Calculated properties

elementary step Ir(CH₂CHCH₂)(CO)₃* → Ir(CH₂CCH₂)(CO)₃* + H* on H-covered Ir(211) with 5.5 preadsorbed H atoms per nm², supercell area of 1.82 nm² by r2SCAN+rVV10//rev-vdW-DF2 (remark: the same calculation in rev-vdW-DF2 missed its lab check on clean surfaces' barriers; an adsorbed state may be short-lived; it may split as it lands) => activation barrier from the adsorbed reactant 0.12 eV